Simulation summary

r²SCAN+U predicts that Cs₇Na₅Ce₄F₂₄ in P2₁, No. 4 has a theoretical density of 4.42 g/cm3 and an E_compound − E_competing phases of 23 meV/atom.

r²SCAN+rVV10 predicts that Pd2BrCl3 in P-1 has a theoretical density of 4.62 g/cm3, an E_compound − E_competing phases of 40 meV/atom and an atomisation energy per atom of 2.98 eV per atom.

r²SCAN predicts that Rb₂FeF₄ in I4/mmm, No. 139 has a theoretical density of 4.15 g/cm3, an E_compound − E_competing phases of 12 meV/atom and an atomisation energy per atom of 4.14 eV per atom.

r²SCAN gives BiOF in P4/nmm, No. 129 a theoretical density of 10.13 g/cm3 and an E_compound − E_competing phases of 167 meV/atom. Experimentally, BiOF (P4/nmm) has a density of 9.1 g/cm³ (E0_1 type).

r²SCAN+rVV10 gives ScSiTe₃ in R3̄, No. 148 a theoretical density of 4.96 g/cm3, an E_compound − E_competing phases of -47 meV/atom and an atomisation energy per atom of 4.11 eV per atom.

r²SCAN+rVV10 gives Cs2HgCl4 in C2221 a theoretical density of 4.09 g/cm3 and an atomisation energy per atom of 2.79 eV per atom.

PBE gives Re₂Al in I4/mmm, No. 139 a theoretical density of 15.29 g/cm3, an E_compound − E_competing phases of -49 meV/atom, an atomisation energy per atom of 6.62 eV per atom and a density of states at the Fermi level of 0.48 per eV per atom.

PBE gives Ir₂HfGe in P6₃/mmc, No. 194 a theoretical density of 15.63 g/cm3, an E_compound − E_competing phases of 78 meV/atom, an atomisation energy per atom of 6.87 eV per atom and a density of states at the Fermi level of 0.61 per eV per atom.

r²SCAN+rVV10 gives AgSc2S3Cl in P3m1 a theoretical density of 3.82 g/cm3, an E_compound − E_competing phases of 102 meV/atom and an atomisation energy per atom of 4.89 eV per atom.

PBE predicts that LaPtSb in P4/nmm has a theoretical density of 9.67 g/cm3, an E_compound − E_competing phases of 207 meV/atom, an atomisation energy per atom of 5.13 eV per atom and a density of states at the Fermi level of 0.41 per eV per atom.

r²SCAN gives ErRhSi in Pnma, No. 62 a theoretical density of 9.44 g/cm3 and a density of states at the Fermi level of 0.39 per eV per atom.

r²SCAN predicts that Ta₂WSi₆ in C222, No. 21 has a theoretical density of 9.39 g/cm3, an E_compound − E_competing phases of 30 meV/atom, an atomisation energy per atom of 6.15 eV per atom and a density of states at the Fermi level of 0.25 per eV per atom.

r²SCAN predicts that Li₄PbS₃ in R3̄m, No. 166 has a theoretical density of 3.73 g/cm3, an E_compound − E_competing phases of 19 meV/atom and an atomisation energy per atom of 3.52 eV per atom.

PBE+U predicts that Ac₂CoMnO₆ in C2/m, No. 12 has a theoretical density of 8.71 g/cm3.

r²SCAN gives Pd3P in Pnma a theoretical density of 9.92 g/cm3, an E_compound − E_competing phases of -54 meV/atom, an atomisation energy per atom of 4.43 eV per atom and a density of states at the Fermi level of 0.32 per eV per atom. When it is measured, the density is 10.275 g/cm³ (x-ray).

r²SCAN gives CrBeB in Pnma, No. 62 a theoretical density of 4.98 g/cm3, an E_compound − E_competing phases of 10 meV/atom, an atomisation energy per atom of 4.79 eV per atom and a density of states at the Fermi level of 0.43 per eV per atom.

r²SCAN+rVV10 gives Mn₂FeCl₇ in P1̄, No. 2 a theoretical density of 3.21 g/cm3, an E_compound − E_competing phases of 21 meV/atom and an atomisation energy per atom of 3.54 eV per atom.

r²SCAN predicts that Hf₉Os₃AlSi in P6₃/mmc, No. 194 has a theoretical density of 13.88 g/cm3, an E_compound − E_competing phases of 71 meV/atom, an atomisation energy per atom of 6.92 eV per atom and a density of states at the Fermi level of 0.76 per eV per atom.

r²SCAN predicts that Cu7S8 in R-3m has a theoretical density of 4.59 g/cm3, an E_compound − E_competing phases of 14 meV/atom, an atomisation energy per atom of 3.64 eV per atom and a density of states at the Fermi level of 0.32 per eV per atom.

r²SCAN+rVV10 predicts that Rb₂TlInTe₄ in I4̄2m, No. 121 has a theoretical density of 5.71 g/cm3 and an E_compound − E_competing phases of 3 meV/atom.

r²SCAN+U gives TlFeCl₆ in R3̄, No. 148 a theoretical density of 4.09 g/cm3.

r²SCAN predicts that BaLuO₂Cl in Pnma, No. 62 has a theoretical density of 6.50 g/cm3, an E_compound − E_competing phases of 216 meV/atom and an atomisation energy per atom of 5.87 eV per atom.

PBE predicts that Cs₄Fe₄O₇Cl₂ in P3̄, No. 147 has a theoretical density of 3.74 g/cm3 and an atomisation energy per atom of 4.32 eV per atom.

r²SCAN gives YPt₂Be₂ in Fddd, No. 70 a theoretical density of 10.25 g/cm3, an atomisation energy per atom of 5.54 eV per atom and a density of states at the Fermi level of 0.356 per eV per atom.